Formula & Space group & Case & Method & Remark & Result \\
\hline
orthorhombic Ta3N5 & #63 & Al(Ta) defect, 8f position, 6-fold N coordination at mean distance 2.09 Å, μ_i set to the elemental phases & r²SCAN with HSE06 band edges & not checked against measurements & ΔH_f (E_F = E_VBM + E_g/2) 2.68 eV; lowest-formation-energy charge state at midgap -2 e \\
isolated neutral Kr–La atom pair & - & lowest-energy spin-unrestricted solution found & scalar-relativistic r²SCAN & spin-contaminated, so the true ground state's may differ & number of unpaired electrons (n_α − n_β) at r = 2.4 Å 1; number of unpaired electrons (n_α − n_β) at r = 2.6 Å 1; number of unpaired electrons (n_α − n_β) at r = 2.8 Å 1 \\
*CHNH → *HCN + *H on C54-TiSi2(111) (Si-terminated) & - & - & rev-vdW-DF2 & not checked against measurements & reaction energy at infinite separation of the adsorbed species 0.25 eV \\
thermal ALD of Cu on Cu(111) from Cu(dmap)2, then H2 & - & doses: 10 Pa for 2 s then 100 Pa for 10 s, with 5 s purges, dmap: 1-dimethylamino-2-propoxide & a mean-field microkinetic model on rev-vdW-DF2 (worse than guessing on published processes) & this model missed its lab check; the precursor already loosens a ligand as it lands; the model has no sink for the precursor's carbon, so any that stays limits growth; unlimited, CVD-like growth from an endless supply of gas & net per-cycle Cu growth at 100 °C 1000 atoms/nm²; net per-cycle Cu growth at 200 °C 14000 atoms/nm²; net per-cycle Cu growth at 300 °C 130000 atoms/nm²; net per-cycle Cu growth at 400 °C 120000 atoms/nm² \\
gaseous Ta(NEt)Cl3⁺ & - & doublet, cation of: trichloro(ethylimido)tantalum & ωB97X-D3(BJ) & - & largest Cl–Ta–N bond angle 108 ° \\
isolated neutral O–Ca atom pair & - & putative electronic ground state & scalar-relativistic r²SCAN & - & HOMO level at 1.4 Å separation -3.47 eV; HOMO level at 1.5 Å separation -3.65 eV \\
interstitial carbon in the Σ5 (210)[001] symmetrical tilt boundary of L1_2-ordered Al3Sc & - & solute coverage 0.89 atoms/nm² & LAK + Landauer transport & the same calculation in r2SCAN missed its lab check on pure metals' clean boundaries & solute contribution to the specific grain boundary resistance 0.26 fΩ m²; RA product 1.83 fΩ m²; mean probability of electron backscattering at the interface 51.3 %; Landauer conductance per unit cross-sectional area 0.2799 ×10¹⁵ S/m² \\
adlayer of acac on Sc/Si-terminated ScSi(010) (axes c < a < b) & - & 1.16 nm² cell, acac: acetylacetonate & optB88-vdW//rev-vdW-DF2 & not checked against measurements & adlayer formation energy per adsorbate at 0.9 nm⁻², from CH4(g), H2O(g) and H2(g) 1.87 eV; adlayer formation energy per adsorbate at 2.6 nm⁻², from CH4(g), H2O(g) and H2(g) 1.68 eV; adlayer formation energy per adsorbate at 3.4 nm⁻², from CH4(g), H2O(g) and H2(g) 1.81 eV \\
Ta(110) (clean surface) & - & C atom (in C8H10O2Ru; bonded to 2 H, C and Ru; one of 2 alike) of the adsorbed product of the step Ru(dmbd)(CO)3 → Ru(dmbd)(CO)2* + CO* (dmbd = 2,3-dimethylbutadiene), adsorbate coverage of 0.81 per nm² & RPBE ΔSCF on r²SCAN+rVV10 geometries & its lab check passed, but had no case like this; the product may have lower forms & carbon 1s electron binding energy below the Fermi level after calibration against a single experimental peak 283.68 eV \\
monoclinic HfO2(-111) hydroxylated to 2.3 bridged and 2.3 terminal OH groups/nm² & - & C atom (bonded to 3 H and C) of intact adsorbed MeCHO, adsorbate coverage of 0.76 per nm² & r²SCAN ΔSCF on r²SCAN+rVV10 geometries & its lab check passed, but had no case like this; a bond of the surface opens & C 1s BE (vs. E_vac of the adsorbate-free surface, one-point calibration to experiment) 289.59 eV \\
wurtzite AlN & - & Ge(Al) defect, charge 0, spin 1/2, about Cs symmetry, nucleus: N with 3 Al at 1.86 to 1.90 Å and 1 Ge at 1.99 Å, 1.99 Å from the atom with the most spin, mean of 2 alike & DD-PBE0 on HSE06 geometries & this charge is never the stable one & ¹⁴N isotropic hyperfine coupling constant 80.4 MHz; ¹⁴N anisotropic hyperfine constant b (A∥ = a + 2b) 6.74 MHz; e²Qq/h (¹⁴N) 1.42 MHz; Voronoi spin population of the atom 0.153 electrons \\
AlH(CH3)I adsorbed on Al-terminated Al3Ta(110) & - & - & RPBE//rev-vdW-DF2 & the same calculation in rev-vdW-DF2 missed its lab check on binding energies & harmonic ΔG_ads at 200 °C, 10 Pa -0.01 eV; harmonic ΔG_ads at 300 °C, 10 Pa 0.27 eV; harmonic ΔG_ads at 400 °C, 10 Pa 0.54 eV \\
CH3CH(CH3)NCHCH3_ads → CH3CH(CH3)NCCH3_ads + H_ads on silicon-terminated CoSi2(111) & - & - & optB88-vdW//rev-vdW-DF2 & not checked against measurements & reaction energy at infinite separation of the adsorbed species -0.34 eV \\
AlMe3 adsorbed on a free monolayer of MoS2, with one top S in 16 missing & - & coverage 0.72 × 10¹⁴ cm⁻², molecular state & rev-vdW-DF2//r²SCAN+rVV10 & not checked against measurements & adsorption energy referenced to half a gas-phase Al2Me6 dimer -0.16 eV \\
vapor-phase conversion of TiF4 and Al(CH3)2Cl into TiClF3 and Al(CH3)2F by exchange of ligands & - & - & ωB97M-V//ωB97X-D3(BJ) & not checked against measurements & ΔH_r(T = 298 K) 6.6 kJ/mol; reaction free energy ΔG at 100 °C and 1 bar 1.4 kJ/mol; reaction free energy ΔG at 200 °C and 1 bar 0.0 kJ/mol; reaction free energy ΔG at 300 °C and 1 bar -1.4 kJ/mol; reaction free energy ΔG at 400 °C and 1 bar -2.7 kJ/mol \\
quartz (SiO2) & #154 & Zn(Si) defect, M_tot = 1 μ_B at q = -1, M_tot = 0 μ_B at q = -2 & DD-r²SCAN & such values missed their lab check & 0 K emission peak width (FWHM) for capture of a CBM electron by the -1 charge state 0.69 eV \\